DFT results

| compound | theory | remark | result |
|---|---|---|---|
| amorphous Hf52Nb37Ta11 oxide | r²SCAN+rVV10 | a learned potential made the glass | mass density (ρ) 7.012 g/cc; elastic modulus 101 GPa; avg. CN of cations 6.07; mean nearest-neighbour bond distance 2.044 Å; energy of formation ΔEf -3.28 eV atom⁻¹ |
| SiO₂-ZrO₂ glass (molar ratio 90:10) | DFT (r2SCAN) | a learned potential made the glass | dielectric constant κ (static) 4.42 |